First-principles data

1. SnSiC2 [R3m]: r²SCAN (remark: doubtful: it includes the strain energy of another functional's geometry) formation enthalpy 0.34 eV/atom
2. AgInSe₂(100) slab [No. 129], 3.9 Å slab: GGA-PBEsol average nearest-neighbour interatomic distance 2.541 Å, distance between the top and bottom atomic planes of the slab 3.106 Å, min. internuclear distance 2.502 Å
3. KHS [P21/m], (010) surface, 4.9 Å film: GGA-PBE (remark: doubtful: it includes the strain energy of another functional's geometry) E_surf 0.19 J/m2
4. MgSe₂Zn, film with its surfaces parallel to the (112̄0) planes, film thickness ~8 Å, {110}-oriented with respect to the parent cubic axes: GGA-PBEsol CBM depth below vacuum 3.72 eV
5. orthorhombic tridymite (SiO2) [C2221], (110) surface, 4.4 Å film: PBE+D3(BJ) (remark: doubtful: it includes the strain energy of another functional's geometry) E_surf 0.63 J/m2; vs expt.: SiO2 (amorphous): mean surface energy = 0.259 J/m² (296 K, heat of solution)
6. rutile O₂Ru, neutral Oᵢ, 24-site supercell, μ_Ru at the Ru-rich limit: MACE-MPA-0 (machine-learned potential) E_form 4.09 eV
7. Si₂Tc₂Th [No. 139], +1.6% biaxial strain in the (001) plane, indexed on the ordered cell: AM05 density of states within about 0.4 eV of the Fermi energy 0.862 states/eV per atom
8. AlO₃Y(100) slab [No. 62], 10.7 Å slab: PW91 (remark: doubtful: it includes the strain energy of another functional's geometry) E_surf 1.53 J/m2
9. OTi₂Zr [No. 65], neutral V_Zr (4-fold site), 32-atom supercell, elemental reference states: WC (remark: doubtful: it includes the strain energy of another functional's geometry) E_form 3.68 eV
10. Mo₃S₈W [No. 44], neutral V_S (site 4 of 4), 24-atom supercell, elemental reference states: rev-vdW-DF2 (remark: doubtful: it includes the strain energy of another functional's geometry) E_form 3.39 eV
11. PbS₂Sn, isolated sheet: HSE06@PBE CBM depth below vacuum 3.14 eV
12. FeTe₂, film with its surfaces parallel to the (010) planes, thickness of about 9 Å, with substitution of the outermost Te by S: GGA-PBEsol workfunction 5.00 eV